Calculated properties

| crystal | symmetry | system | theory | remark | formation energy [eV] |
|---|---|---|---|---|---|
| ScHfIrRh | F4̄3m, #216 | Ir(Hf)⁰, 32-atom cell, μi = μi(pure element) | PET-OMat-S (machine-learned potential) | - | 1.77 |
| SrMgPd₂Ga | I4̄m2, #119 | V(Pd)⁰, 25-atom cell, μi = μi(pure element) | DFT-HSE06 | doubtful: it includes the strain energy of another functional's geometry | 1.72 |
| Sr₂Pt₃AuGe₄ | P4̄m2, #115 | V(Pt)⁰ (4-fold site), 30-atom cell, μi = μi(pure element) | PET-OMAD-S (machine-learned potential) | - | 1.13 |
| Ti₄C₃O | Cmmm, #65 | V(C)⁰ (site 1 of 2), 32-atom cell, μi = μi(pure element) | SevenNet-l3i5 (machine-learned potential) | - | 2.23 |
| Sr2Rh4Ga3Sn | P-4m2 | neutral Sn-on-Rh antisite (site 1 of 3), 30-atom cell, from the pure elements | DFT-PBEsol | - | 1.22 |
| ordered CdSe₀.₈₇₅Te₀.₁₂₅ | Pm, #6 | Seᵢ⁰, 32-atom cell, μi = μi(pure element) | SG4 | doubtful: it includes the strain energy of another functional's geometry | 1.11 |
| In₂TiO₅ | Cmcm, #63 | V(Ti)⁰, 32-atom cell, μi = μi(pure element) | DFT (LDA) | doubtful: it includes the strain energy of another functional's geometry | 12.95 |
| GaTaO₄ | Pnc2, #30 | Ta(Ga)⁰, 24-atom cell, μi = μi(pure element) | MACE-MPA-0 (machine-learned potential) | doubtful | -1.89 |